{"compound": "m-hafnium dioxide", "system": "Sn atom occupying a Hf lattice site paired with a Ba atom occupying a Hf lattice site, charge -1, spin 1/2, about C1 symmetry, nucleus: O with 1 O at 2.04 Å and 3 Hf at 2.11 to 2.23 Å, with the most spin", "method": "DD-PBE0 on HSE06 geometries", "¹⁷O Fermi contact term [MHz]": -74.1, "axial component of the ¹⁷O hyperfine tensor, (A∥ − A_iso)/2 [MHz]": -88.5, "¹⁷O quadrupolar coupling constant CQ [MHz]": -7.52, "integrated spin magnetization in the atom's Voronoi volume [electrons]": 0.534}